ordered Ge0.5Si0.5O2 in I4_1md / DFT (PBEsol) / calculated energy gap 2.9 eV
ZrO2 in Pca21, (100) surface, 5.2 Å film / rigid-ion Morse (force field) / surface energy γ 2.4 J/m2 [expt.: ZrO2 (monoclinic, P21/c): mean surface energy = 1.9 J/m² (surface enthalpy, derived from calorimetric data)]
ordered CaSe0.5Te0.5 (11-20) surface in R-3m, thickness t = 6.5 Å / DFT-LDA / E_vac − E_CBM 2.9 eV
ordered Sn0.5Ge0.5O2 (010) surface in Cmmm, thickness t = 13.1 Å / HSE06@PBE / E_vac − E_CBM 6.3 eV
Ge3Si in R3m, (11-20) surface, 6.0 Å film, hydrogen-capped / DFT-LDA / E_vac − E_CBM 3.4 eV
CsRbGeF6 in F-43m / rSCAN (remark: doubtful) / highest zone-center phonon frequency of the computed cell 623.8 1/cm
HfTaSi4 in C2/m / r2SCAN meta-GGA / density of electronic states g(E) within roughly 0.4 eV on either side of the Fermi level 0.362 states/eV per atom
Rb2KNaS6 in Cm / DFT (PBEsol) / density ρ 2.689 g/cm3 / ⟨dNN⟩ 2.512 Å / a-axis length 9.703 Å / b-axis lattice constant 7.296 Å / lattice constant c 7.422 Å / interaxial angle β in the conventional cell 90.11 deg
TiIrO4 in Cmmm / DFT (PBEsol) / a-axis length 6.415 Å / b-axis lattice constant 6.454 Å / lattice constant c 3.065 Å
chalcopyrite cadmium germanium arsenide (110) surface, thickness t = 6.3 Å / DFT (PBE) / valence band maximum below the vacuum level 5.0 eV
Ba2Ag2CS (11-20) surface in P-6m2, thickness t = 6.4 Å / DFT-LDA / vacuum work function 3.4 eV
CrGeTe2 (10-10) surface in P-3m1, thickness t = 10.8 Å / DFT (PBE) / total magnetic moment per atom 1.0 μB/atom
FeCoNi in I4mm, point defect Al_Co, substituted fraction x = 1/9 / r2SCAN meta-GGA / density of electronic states g(E) within roughly 0.4 eV on either side of the Fermi level 0.721 states/eV per atom / degree of spin polarisation around EF -61.63 % / M_tot per cell 44.77 μB / largest local magnetic moment (spin contribution) 2.860 μB
ordered ZrS1.5Se0.5 in P3m1, point defect V_S[0] (site 1 of 3), vs. pure elements, 24 atoms/cell / PET-OMat-S (machine-learned potential) (remark: doubtful: it includes the strain energy of another functional's geometry) / E_f 1.8 eV
NbB in I4/mmm / DFT-LDA / density of electronic states g(E) within roughly 0.4 eV on either side of the Fermi level 0.216 states/eV per atom
InBiPCl in R3m / HSE06 hybrid DFT / calculated energy gap 0.0 eV
1T-hafnium disulfide, point defect In_Hf, substituted fraction x = 1/9 / PBE+D3(BJ) / a-axis length 3.626 Å / lattice constant c 5.679 Å / ⟨d⟩ from the doped site to its 6 NNs 2.629 Å / ΔV_atom/V_atom -0.498 %
NbW2Mo2 in Fmmm / MACE-MPA-0 (machine-learned potential) / arithmetic mean of the Voigt and Reuss shear moduli 114.3 GPa / Young's modulus E in the Hill approximation 305.4 GPa
TiCo6Si5Ge in P-6m2 / PET-OMat-S (machine-learned potential) / bulk modulus K 199 GPa
millerite (NiS) in R3m, neutral Ni interstitial, 30-atom cell / DFT (PBEsol) / density of electronic states g(E) within roughly 0.4 eV on either side of the Fermi level 0.523 states/eV per atom
scandium monotelluride in P6_3/mmc, point defect V_Te[0] (site 2 of 2), 32-atom supercell / r2SCAN meta-GGA / average nearest-neighbor outward relaxation at the defect site -0.255 Å / maximum displacement of a host atom from its unrelaxed position 0.258 Å
TiTaSi2 in Immm, point defect Hf_Ti, substituted fraction x = 1/8 / MACE-MPA-0 (machine-learned potential) / substitutional energy 0.3 eV
Co3NiSi8 in Cmmm, point defect Si_Co[0] (site 2 of 2), 24-atom supercell / DFT-LDA / density of electronic states g(E) within roughly 0.4 eV on either side of the Fermi level 0.249 states/eV per atom
CsCl-type CoFe (110) surface, thickness t = 12.1 Å / DFT (PBE) / vacuum work function 4.9 eV
Tl3Br2I in P-6m2, (11-20) surface, 4.5 Å film / DFT (PBEsol) / ⟨dNN⟩ 3.083 Å / film thickness measured between the outermost atomic centers 2.241 Å / shortest interatomic distance d_min 3.031 Å
InScN2 in Pna21, (010) surface, 3.5 Å film / RPBE / valence band maximum below the vacuum level 4.1 eV
GeCSi3 in Cm / DFT (PBEsol) / average volume per atom 16 A^3/atom
MoRu (11-20) surface in P-6m2, thickness t = 6.8 Å / DFT (PBEsol) / vacuum work function 4.2 eV
ordered WSe1.5Te0.5 in C2/m, 2D form, layer number N = 1 / rev-vdW-DF2 / E_f -0.3 eV atom⁻¹
hafnium oxysulfide (001) surface in P2_13, thickness t = 8.4 Å / DFT-LDA / surface energy γ 1.9 J/m2
black orthorhombic cesium lead iodide (010) surface, thickness t = 7.3 Å / HSEsol / E_vac − E_CBM 3.3 eV
GaAlO3, film with its surfaces parallel to the (100) planes, ~12 Å thick, indexed on the ordered crystal's axes, outermost Al replaced by In / r2SCAN meta-GGA / E_vac − E_CBM 4.1 eV